Simulation summary

r2SCAN gives a neutral Sc-site vacancy (8-fold site) in Sc5Si3 in P63/mcm, #193 (32-atom cell) an average nearest-neighbor outward relaxation at the defect site of 0.000 Å and a displacement d_max of the most displaced host atom of 0.162 Å.

HSE06 gives a neutral Fe-on-Al antisite in FeAlF6 in P-31c (48-atom cell) an average nearest-neighbor outward relaxation at the defect site of 0.118 Å and a displacement d_max of the most displaced host atom of 0.140 Å.

r2SCAN predicts that a neutral Os antisite on the Fe site in double perovskite Ca2FeOsO6 (40-atom cell) (remark: doubtful) has an average nearest-neighbor outward relaxation at the defect site of -0.016 Å and a displacement d_max of the most displaced host atom of 0.083 Å.

r2SCAN gives a neutral Zn-site vacancy (site 3 of 3) in KNaZn3O4 in Cm, #8 (27-atom cell) an average nearest-neighbor outward relaxation at the defect site of 0.220 Å and a displacement d_max of the most displaced host atom of 0.360 Å.

HSE06+D3 predicts that a neutral Sc-site vacancy (site 1 of 2) in Sc2H2ClBr3 in P3m1, #156 (32-atom cell) (remark: doubtful: the result may have an error that comes from the set-up or the analysis) has an average nearest-neighbor outward relaxation at the defect site of -0.540 Å.

r2SCAN gives a neutral Pt-site vacancy in CaCl2-type platinum dioxide (24-atom cell) an average nearest-neighbor outward relaxation at the defect site of -0.027 Å and a displacement d_max of the most displaced host atom of 0.191 Å.

r2SCAN gives a neutral Sn vacancy in Si5Ge4Sn in C2 (40-atom cell) an average nearest-neighbor outward relaxation at the defect site of -0.270 Å and a displacement d_max of the most displaced host atom of 0.449 Å.

r2SCAN gives a neutral P antisite on the In site (site 3 of 5) in In5AlP3Sb3 in Cm, #8 (36-atom cell) an average nearest-neighbor outward relaxation at the defect site of -0.127 Å and a displacement d_max of the most displaced host atom of 0.325 Å.

r2SCAN predicts that a neutral Ir-site vacancy in Ru3Ir2Cu2Al3 in P-1, #2 (30-atom cell) has an average nearest-neighbor outward relaxation at the defect site of -0.130 Å and a displacement d_max of the most displaced host atom of 0.214 Å.

r2SCAN gives a neutral Co-site vacancy in CoAl2 in P4/mmm, #123 (24-atom cell) an average nearest-neighbor outward relaxation at the defect site of -0.003 Å and a displacement d_max of the most displaced host atom of 0.042 Å.

r2SCAN gives a neutral N-on-C antisite in CrNbCN in R3m (28-atom cell) an average nearest-neighbor outward relaxation at the defect site of 0.022 Å and a displacement d_max of the most displaced host atom of 0.045 Å.

r2SCAN predicts that a neutral Sb antisite on the Y site (next to 3 Sb and 3 Te) in Y8Sb3PTe4 in R-3m, #166 (32-atom cell) has an average nearest-neighbor outward relaxation at the defect site of 0.118 Å and a displacement d_max of the most displaced host atom of 0.433 Å.

rVV10 gives a neutral Te-site vacancy (site 5 of 5) in Zr3SeTe5 in P3m1, #156 (36-atom cell) an average nearest-neighbor outward relaxation at the defect site of 0.070 Å and a displacement d_max of the most displaced host atom of 0.072 Å.

r2SCAN predicts that a neutral W-site vacancy in WMn2Si in P4/mmm, #123 (32-atom cell) has an average nearest-neighbor outward relaxation at the defect site of -0.061 Å and a displacement d_max of the most displaced host atom of 0.061 Å.

r2SCAN gives a neutral Ir-site vacancy in TaIrCo4 in F-43m, #216 (24-atom cell) an average nearest-neighbor outward relaxation at the defect site of 0.002 Å and a displacement d_max of the most displaced host atom of 0.040 Å.

r²SCAN+D3(BJ) gives a neutral S antisite on the Se site (site 2 of 4) in ordered SnS1.2Se0.8 in P3m1, #156 (45-atom cell) an average nearest-neighbor outward relaxation at the defect site of -0.036 Å and a displacement d_max of the most displaced host atom of 0.038 Å.